BaCu$_{4}$As$_{2}$ (space group R$\bar{3}$m), silicon replacing arsenic (Si$_\text{As}$), substitution level 1/8 / SevenNet-l3i5 (machine-learned potential) / substitutional energy: 0.15 eV
(11$\bar{2}$0)-oriented GaAl$_{2}$As$_{3}$ surface (space group P3m1), d$_{slab}$ = 6.0 Å / GGA-PBEsol / surface energy γ: 0.82 J m-2
ordered BiSbS$_{1.5}$Se$_{1.5}$, phosphorus replacing antimony (P$_\text{Sb}$) (6-fold site) in a sheet, substitution level 1/12 / GGA-PBEsol / unit-cell parameter a: 3.958 angstrom / b: 9.863 angstrom / thickness between the outermost atoms: 5.927 angstrom / average of the 6 shortest interatomic distances from the doping site: 2.614 angstrom / per-atom area change ΔA/A$_{0}$: -0.182 %
Zr$_{5}$Sn$_{4}$ (space group P6$_{3}$/mcm) / GGA-PBEsol / density of electronic states g(E) within roughly 0.4 eV on either side of the Fermi level: 0.595 states/eV per atom
Pt7Ge (space group Fm-3m), neutral Pt-on-Ge antisite, 32-atom cell / HSE / density of electronic states g(E) within roughly 0.4 eV on either side of the Fermi level: 0.911 states/eV per atom
ordered InP$_{0.5}$As$_{0.5}$ (space group Pmm2), neutral missing phosphorus atom (v$_\text{P}$) (site 2 of 3), cell size N$_{atoms}$ = 32 / r²SCAN0 / theoretical maximum gap around the Fermi energy: 0.442 eV / theoretical HOMO-LUMO energy gap ΔE$_{HL}$: 0.000 eV
Y$_{2}$ScAs$_{2}$ (space group P4/mbm), neutral interstitial arsenic (As$_\text{i}$), cell size N$_{atoms}$ = 30 / r²SCAN+SOC / density of electronic states g(E) within roughly 0.4 eV on either side of the Fermi level: 0.566 states/eV per atom
ScZr$_{2}$As (space group Cmcm) / HSE / density of electronic states g(E) within roughly 0.4 eV on either side of the Fermi level: 0.626 states/eV per atom
Ag2GeS3 (space group Cc) / r²SCAN+D3(BJ)-ATM / average electron effective mass: 0.16 mₑ
Ta$_{3}$TiV$_{2}$C$_{6}$ (space group P3m1) / MS0 / density of electronic states g(E) within roughly 0.4 eV on either side of the Fermi level: 0.388 states/eV per atom
AgTl$_{2}$VCl$_{6}$, (10-10) film, roughly 12 angstroms thick, using the ordered phase's crystallographic axes, outermost chlorine atoms replaced by iodine / GGA-PBEsol / mean NN distance: 2.582 angstrom / thickness between the outermost atoms: 10.63 angstrom / nearest-neighbor distance between a substituted site and the rest of the film: 2.747 angstrom
UCo$_{3}$ (space group C2/m), rhodium replacing cobalt (Rh$_\text{Co}$) (site 1 of 3), substitution level 1/27 / HSE / density of electronic states g(E) within roughly 0.4 eV on either side of the Fermi level: 0.768 states/eV per atom
BaZn2Al (space group R3m), (11-20) surface, 8.7 Å film / vdW-DF-cx / WF: 2.44 eV
Rh3NiZn4 (space group P4/mmm), Au substituting for Rh (8-fold site), 1 in 12 / r²SCAN / unit-cell parameter a: 2.975 angstrom / c-axis lattice parameter: 11.74 angstrom / average of the 8 shortest interatomic distances from the doping site: 2.654 angstrom / per-atom volume change ΔV/V$_{0}$: 0.842 %
ordered Ga$_{0.625}$Al$_{0.375}$P (space group Cm), neutral missing phosphorus atom (v$_\text{P}$) (site 5 of 8), cell size N$_{atoms}$ = 32 / r²SCAN (remark: doubtful) / net magnetic moment of the simulation cell (spin only): 0.111 Bohr magnetons / largest atomic spin magnetic moment: 0.022 Bohr magnetons
(110)-oriented gallium-III surface (space group I4/mmm), d$_{slab}$ = 9.9 Å / LDA / density of electronic states g(E) within roughly 0.2 eV on either side of the Fermi level: 0.435 states/eV per atom
Tl3AgAl2F10 (space group Pmm2) / DD-r²SCANH / theoretical band gap: 7.37 eV
CdZn$_{2}$S$_{3}$ (space group Imm2), silver replacing cadmium (Ag$_\text{Cd}$), substitution level 1/5 / r²SCAN / unit-cell parameter a: 3.866 angstrom / b: 11.73 angstrom / c-axis lattice parameter: 5.601 angstrom / average of the 4 shortest interatomic distances from the doping site: 2.507 angstrom / per-atom volume change ΔV/V$_{0}$: -0.755 %
(001)-oriented RhNi$_{4}$Cu$_{4}$ surface (space group I4/mmm), d$_{slab}$ = 5.3 Å / GGA-PBEsol / theoretical band gap: 0.00 eV
FeCo3Pd3 (space group Imm2), (010) surface, 7.1 Å film / GGA-PBEsol / density of electronic states g(E) within roughly 0.2 eV on either side of the Fermi level: 1.094 states/eV per atom / DOS spin polarization near E$_{F}$: -71.16 % / largest atomic spin magnetic moment: 2.995 Bohr magnetons
(110)-oriented MgSc$_{3}$Fe$_{2}$ surface (space group P4/mmm), d$_{slab}$ = 6.6 Å / r²SCAN / density of electronic states g(E) within roughly 0.2 eV on either side of the Fermi level: 0.934 states/eV per atom / DOS spin polarization near E$_{F}$: -34.42 % / largest atomic spin magnetic moment: 2.752 Bohr magnetons
Cs2TaCl4I2 (space group I4/mmm) / GGA-PBEsol / enthalpy of formation: -1.53 eV atom⁻¹
discandium carbide (space group P$\bar{3}$m1) / GGA-PBEsol / density of electronic states g(E) within roughly 0.4 eV on either side of the Fermi level: 0.828 states/eV per atom
Cd$_{2}$ZnSe$_{3}$ (space group P3m1), silver replacing cadmium (Ag$_\text{Cd}$) (site 2 of 2), substitution level 1/8 / r²SCAN+D3(BJ)-ATM (remark: doubtful: the moment doesn't fit the electron count, so bands are partly filled on this k-mesh) / net magnetic moment of the simulation cell (spin only): 0.556 Bohr magnetons / largest atomic spin magnetic moment: 0.087 Bohr magnetons